First-principles data

formula	symmetry	case	functional	remark	result
θ-alumina	C2/m	Mg_Al-H_i, charge -1, spin 1/2, on the Al site with 6 O at a mean 1.93 Å, about C1 symmetry, nucleus: O with 3 Al at 1.78 to 1.87 Å, 2.25 Å from the atom with the most spin	r²SCAN on HSE06 geometries	this charge is never the stable one; in a test radical the isotropic part was over 25% off the all-electron value	isotropic part of the ¹⁷O hyperfine tensor -43.6 MHz; ¹⁷O dipolar hyperfine coupling T (A∥ = a_iso + 2T) -6.91 MHz
atomic I adsorbed on Ni-terminated δ-Ni2Si(100) (axes b < a < c) precovered with 5.7 I per nm²	-	1.05 nm² of surface per periodic cell	rev-vdW-DF2	-	d(I_ads–Ni_surf), shortest 2.54 Å; d(I_ads–Si_surf), shortest 2.78 Å
ordered Hf0.5Zr0.5O2	Pc	W_Hf-V_Hf, polar orthorhombic phase, Hf and Zr in alternate (001) planes, charge -3, spin 1/2, about C1 symmetry, nucleus: O with 1 W at 1.82 Å and 1 Zr at 2.13 Å, 1.82 Å from the atom with the most spin	HSE06	-	isotropic part of the ¹⁷O hyperfine tensor -0.79 MHz; ¹⁷O dipolar hyperfine coupling T (A∥ = a_iso + 2T) -13.0 MHz; quadrupolar coupling constant χ of oxygen-17 3.23 MHz; electric field gradient asymmetry parameter 0.22; Voronoi spin population of the atom 0.066 electrons; net p-electron spin within the atom's projector augmented-wave sphere 0.031 electrons
the gas-phase abstraction Ru(cod)(CO)3 + NH2 → Ru(cyclo[CH2CH2CHCHCH2CHCHCH])(CO)3 + NH3	-	cod: 1,5-cyclooctadiene	transition-state theory with Eckart tunneling on PBE0-D3(BJ)//ωB97X-D3(BJ)	not checked against measurements	log10 k_HPL at 100 °C (k in cm³/molecule/s) -13.0; log10 k_HPL at 200 °C (k in cm³/molecule/s) -13.0; log10 k_HPL at 300 °C (k in cm³/molecule/s) -13.0; log10 k_HPL at 400 °C (k in cm³/molecule/s) -13.0